Computed values

## Pt12GaPbAl2 (I4/mmm)
optB88-vdW results
electronic density of states near the Fermi level (within about 0.4 eV): 0.565 states/eV per atom

## MnFe3Co (Cmmm)
MEAM (force field) results
K_0: 182 GPa